Task: estimate the r²SCAN on r²SCAN+rVV10 geometries result for reacted HfI4 (split into HfI3 (on O) and I (on Si)) on amorphous SiO2 with 4.1 Si-CH3 groups/nm² (surface concentration Γ = 0.69 nm⁻²) (remark: one small patch, and a learned potential made the glass; other products may be lower).
Answer: E_vac(with adsorbate) − E_vac(without adsorbate) 0.63 eV

Task: estimate the r²SCAN on r²SCAN+rVV10 geometries result for intact adsorbed CoCp(CO)2 on non-crystalline Al2O3 carrying 7.2 OH per nm² of surface (surface concentration Γ = 0.90 nm⁻²) (remark: one small patch, and a learned potential made the glass; the surface is metastable, as it has a lower form).
Answer: E_vac(with adsorbate) − E_vac(without adsorbate) -0.58 eV